Computed values

[r2SCAN] MgPd5Ag2 in P2/m: atomic volume = 15.6 A^3/atom
[r2SCAN] L21 Co2HfAl: atomic volume = 13.7 A^3/atom
[r2SCAN+rVV10] GeSi7 in I213: atomic volume = 20.3 A^3/atom
[r2SCAN] K4Pd2GeSi9S24 in P4/n: atomic volume = 27.1 A^3/atom